DFT results

At the LAK ΔSCF on r2SCAN geometries level, an O atom (neighbours In at 2.13 Å (which has 6 O), In at 2.17 Å (6 O), In at 2.17 Å (5 O); 2.62 Å from the defect) at an O vacancy holding two H (charge 0; as two H on metals; the missing O was bonded to 2 In and 2 Zn; nearest metals Zn at 2.1 Å, In at 2.3 Å, In at 2.5 Å, In at 3.0 Å and Zn at 3.3 Å) in In-Zn-O in the amorphous phase (In:Zn at. ratio 2:1) (remark: not checked against measurements; a learned potential made the glass; includes a lasting rearrangement of the glass) shows a core-level O 1s binding-energy shift (relative to its element's mean in the defect-free film) of -0.86 eV.
According to LC-ωPBE-D3(BJ)/SMD//B3LYP-D4 with no outer waters, the aqueous conversion of [Hg(C2H3O2)2(H2O)2] (distorted seesaw, singlet, ligand bound by 2 carboxyl O) to [Hg(C2H3O2)2(H2O)] (T-shaped, singlet, ligand bound by 2 carboxyl O) (balanced by liquid water; ligand, in any protonation state: acetate) (remark: not checked against measurements) has a standard Gibbs energy change at 25 °C of -11.6 kJ/mol.
According to HSE06+D3(BJ), a threefold-coordinated O with a dangling bond (bonded to three Hf) near the a-HfO2/monolayer-MoS2 interface (1.4 Å into the amorphous HfO2 from interface 2, total charge 0, reaction: O-H + H′2 → O-H′ + HH′) (remark: one path at one site in one model; more than one step, with one saddle converged; not checked against measurements) has an energy of the transition state relative to the neutral passivated site alone and H2 in the gas of 1.22 eV.
According to r2SCAN, an additional rhenium atom in the amorphous Pd80Si20 matrix (initially placed in the largest voids and relaxed, averaged over sites) (remark: a learned potential made the glass) has a Bader charge of Re (at the easiest hop's saddle) of 0.18 e, a Bader volume of Re (at the easiest hop's saddle) of 15.9 Å³, a magnetic moment of Re (at the easiest hop's saddle) of 0.1 μB and a distance from Re to its nearest atom (at the easiest hop's saddle) of 2.37 Å.
At the LAK on r2SCAN geometries level, an O atom (bonded to 4 Zn; 3.55 Å from the defect) at an O vacancy holding one H (charge +1; as H on metal; the missing O was bonded to 1 In and 3 Zn; nearest metals Zn at 2.0 Å, Zn at 2.2 Å, In at 2.6 Å, Zn at 2.7 Å and Zn at 3.2 Å) in amorphous In-Zn oxide (In:Zn = 1:5) (remark: such values missed their lab check; a learned potential made the glass; the sign means little, as η is near 1) shows a quadrupole coupling C_Q of ¹⁷O of -1.43 MHz.
According to r2SCAN+rVV10, a vacant O site near the interface of SiO2 on the (001) surface of Si0.5Ge0.5 strained to Si (0.9 Å into the Si0.5Ge0.5 from interface 1, total charge 0, reaction: among the atoms of Si-Si + NH3, a step that breaks N-H and forms Si-H) (remark: one path at one site in one model; a more direct path may be much lower; not checked against measurements) has a forward barrier of 0.43 eV and a reverse barrier of 0.85 eV.
According to ωB97X-D3(BJ), gaseous Co(CO)2(NO)(NMe3) (name: dicarbonyl(nitrosyl)(trimethylamine)cobalt) has a Co-C distance (center to ligand) of 1.834 Å, a shortest Co-N distance (center to ligand) of 1.715 Å, a longest Co-N distance (center to ligand) of 2.134 Å, a C-Co-C angle of 103 degrees, a smallest C-Co-N angle of 101 degrees and a largest C-Co-N angle of 120 degrees.
According to HSE06 on r2SCAN geometries, Si on C's site at the 90° Shockley partial in C [Fd-3m] (Burgers vector 1/6⟨112⟩, line along ⟨110⟩, glide plane (111), core structure: glide set, with the double-period reconstruction, one defect per 10.1 Å of line) (remark: not checked against measurements) has a most stable charge state (at the core, Fermi level at mid-gap) of 0.00 e, a most stable charge state (in the bulk, Fermi level at mid-gap) of 0.00 e, a transition level above the bulk valence band (0/-1, at the core) of 3.94 eV and a transition level above the bulk valence band (-1/-2, at the core) of 4.55 eV.
According to HSE06 ΔSCF on r2SCAN geometries, an O atom (neighbours Ga at 1.93 Å (which has 4 O), Zn at 1.95 Å (4 O), In at 2.14 Å (6 O); 2.53 Å from the defect) at an O vacancy holding one H (charge -1; as H on metal; the missing O was bonded to 1 In, 1 Ga and 1 Zn; nearest metals Zn at 1.5 Å, Ga at 1.8 Å, In at 2.0 Å, Ga at 2.7 Å and Zn at 3.5 Å) in amorphous In-Ga-Zn oxide (In:Ga:Zn = 2:1:1) (remark: not checked against measurements; a learned potential made the glass; the structure isn't a minimum in HSE06; it may ionize in a larger cell; metals trap two of the electrons, and in HSE06 such forms are almost never as stable as charge +1; without the cell's charged background, about 0.2 eV higher per unit of positive charge) has a core-level O 1s binding-energy shift (relative to its element's mean in the defect-free film) of -0.69 eV.
At the HSE06 ΔSCF on r2SCAN geometries level, the nearest metal to an H on metal at an O vacancy holding one H (charge -1; with two electrons trapped on metals) in amorphous oxide with a metal composition of In:Ga:Zn = 1:3:2 (remark: not checked against measurements; a learned potential made the glass; some sites may ionize in a larger cell; some sites aren't minima in HSE06; some sites include a lasting rearrangement of the glass; most sites are probably less stable than at charge +1) shows a scatter (1σ) of the core-level Zn 2p binding-energy shift (over 9 sites where that is Zn) of 0.26 eV.
According to LAK on r2SCAN geometries, an O atom (bonded to 5 In; to 4 In without the defect; 3.79 Å from the defect) at an O vacancy holding two H (charge +2; as one H on metal and a hydroxyl; the missing O was bonded to 4 In; nearest metals In at 2.1 Å, In at 2.1 Å, In at 2.4 Å, In at 2.6 Å and In at 3.5 Å) in In2O3 (amorphous) (remark: such values missed their lab check; a learned potential made the glass; the sign means little, as η is near 1) has a quadrupole coupling C_Q of ¹⁷O of -1.83 MHz.
At the harmonic transition-state theory on optB88-vdW//rev-vdW-DF2 level, the reaction Ru(EtCp)* → Ru(cyclo[C(CHCH3)CHCHCHCH])* + H* on Ru(10-11) (remark: the same calculation in rev-vdW-DF2 missed its lab check on barriers; an adsorbate's ring lies on the surface, and has nearly left its metal) shows a log10 of the backward rate constant in s⁻¹ (300 °C, per site at unit coverages) of 4.7.
At the ωB97M-V/SMD//B3LYP-D4 with no outer waters level, aqueous [Ti(H2PO4)(OH)(H2O)4]⁺ (octahedral, doublet, ligand bound by 1 phosphoryl O, protonated at phosphoryl O ×2; ligand, in any protonation state: phosphate) shows a Wiberg bond order from Ti to the ligand's phosphoryl O of 0.45, a Wiberg bond order from Ti to hydroxide of 1.01, a lowest Wiberg bond order from Ti to water of 0.27 and a highest Wiberg bond order from Ti to water of 0.36.
At the RPBE on r2SCAN+rVV10 geometries level, a short-circuited Au(111)/HfO2(111)/Au(111) capacitor with the film in the ferroelectric Pca2_1 phase (thickness 6 cation planes, fcc-Au strained in plane to the ferroelectric, atomically sharp interfaces, monodomain, polarization with respect to the cubic fluorite phase) (remark: the same calculation in r2SCAN+rVV10 missed its lab check; the electrode is strained by up to 7.7%; an electrode reconstructed; includes any change in the interface's bonding) shows a change in the electron barrier on polarization switching (pointing away from the electrode minus toward it) of 0.52 eV.
According to r2SCAN+rVV10, ethyl alcohol adsorbed on an uncovered niobium (110) surface (coverage 0.81 per nm², reacted: split into C2H5O (on Nb) and H (on Nb), 1 O-H bond opened) (remark: this method missed its lab check; other products may be lower) has a reactive adsorption energy from the gas (negative if exothermic) of -3.64 eV.
At the ωB97M-V/SMD//B3LYP-D4 with no outer waters level, aqueous [Ca(C4H4O6)(OH)(H2O)4]⁻ (distorted octahedral, singlet, ligand bound by 1 carboxyl O, protonated at alcohol O ×2; ligand, in any protonation state: L-tartrate) shows a Wiberg bond order from Ca to the ligand's carboxyl O of 0.07, a Wiberg bond order from Ca to hydroxide of 0.11, a lowest Wiberg bond order from Ca to water of 0.05 and a highest Wiberg bond order from Ca to water of 0.06.